O vacancy next to 2 substitutional N on 2 neighboring O sites, near the interface of amorphous Al$_2$O$_3$ on amorphous InGaZnO$_4$, 0.2 Å into the amorphous InGaZnO4 from interface 1
functional: TASK
remark: one site in one model; a metastable level in HSE06; the defect moves or rebonds away from this site; includes a wider rearrangement of the stack; the same calculation in HSE06 missed its lab check
thermodynamic transition level ε(+3/+2) relative to the valence band maximum of amorphous InGaZnO$_4$: 1.83 eV
thermodynamic transition level ε(+2/+1) relative to the valence band maximum of amorphous InGaZnO$_4$: 1.87 eV

near-interfacial V_O defect containing 2 added H atoms, a-SiO$_2$ on a-InGaZnO$_4$, 0.3 Å into the amorphous SiO2 from interface 1
functional: HISS
remark: one site in one model; the passivant doesn't stay bonded at the defect; its depth differs with its charge; the same calculation in HSE06 missed its lab check
thermodynamic transition level ε(+4/+2) relative to the valence band maximum of amorphous InGaZnO$_4$: 2.04 eV

oxygen-vacancy–sulfur complex near the interface of an amorphous HfO$_2$ film on amorphous InGaZnO$_4$, 0.8 Å into the amorphous InGaZnO4 from interface 1
functional: HISS
remark: one site in one model; one charge is only metastable; the glass itself may hold the carrier; the passivant doesn't stay bonded at the defect; includes a wider rearrangement of the stack; the same calculation in HSE06 missed its lab check
thermodynamic transition level ε(+4/+3) relative to the valence band maximum of amorphous InGaZnO$_4$: 3.67 eV